{"formula": "PdBa2Ge3", "sg": "P6/mmm, no. 191", "xc": "DFT-r2SCAN", "calculated band gap [eV]": 0.00}
{"formula": "Mo4CsS8", "sg": "P-1, no. 2", "xc": "r2SCAN+rVV10", "calculated band gap [eV]": 0.00}